Simulation summary

1. 4H-carborundum in P6_3mc, hexagonal, defect pair of a C vacancy and a Si antisite on the C site, 4H polytype, charge +1, spin 1/2, on the quasi-cubic site of C and the quasi-cubic site of C, about C1 symmetry, nucleus: Si with 3 C at 1.85 to 1.89 Å, 3.2 Å from the atom with the most spin: r2SCAN on HSE06 geometries Voronoi spin population of the atom 0.162 electrons
2. diamond cubic Si in Fd-3m, In on Si's site next to interstitial Fe, charge 0, spin 3/2, about C2v symmetry, nucleus: Si with 4 Si at 2.35 to 2.36 Å, 5.95 Å from the atom with the most spin, mean of 2 alike: HSE06 hybrid DFT Voronoi spin population of the atom 0.010 electrons, s-orbital spin population in the atom's PAW sphere 0.001 electrons, p-orbital spin population in the atom's PAW sphere 0.003 electrons
3. β-trisilicon tetranitride in P6_3/m, hexagonal, defect pair of H at an interstitial site and H at an interstitial site, charge -1, spin 1/2, about Cs symmetry, nucleus: Si with 4 N at 1.71 to 1.74 Å, 5.58 Å from the atom with the most spin: HSE06 hybrid DFT (remark: this charge is never the stable one) Voronoi spin population of the atom 0.003 electrons, s-orbital spin population in the atom's PAW sphere 0.001 electrons, p-orbital spin population in the atom's PAW sphere 0.001 electrons
4. α-quartz silicon(IV) oxide, defect pair of an O interstitial and As incorporated on the Si sublattice, charge 0, spin 1/2, about C1 symmetry, nucleus: Si with 4 O at 1.61 Å, 3.25 Å from the atom with the most spin: DD-PBE0 on HSE06 geometries Voronoi spin population of the atom 0.000 electrons
5. baddeleyite-type hafnium dioxide, Ni incorporated on the Hf sublattice, charge -1, spin 1/2, about C1 symmetry, nucleus: Hf with 7 O at 2.04 to 2.25 Å, 3.78 Å from the atom with the most spin: r2SCAN on HSE06 geometries (remark: the ground state is unsure) Voronoi spin population of the atom -0.001 electrons
6. zinc-blende SiGe in F-43m, Cu on Si's site, an ordered alloy, charge 0, spin 1/2, about Cs symmetry, nucleus: Si with 4 Ge at 2.40 Å, 6.07 Å from the atom with the most spin: HSE06 hybrid DFT (remark: not the lowest state that a search found; not HSE06's ground state; probably depends on the cell's size; a mean over unlike nuclei or directions; sensitive to the k-mesh) Voronoi spin population of the atom 0.015 electrons, s-orbital spin population in the atom's PAW sphere 0.001 electrons, p-orbital spin population in the atom's PAW sphere 0.006 electrons, d contribution to the site's PAW-sphere spin magnetisation 0.001 electrons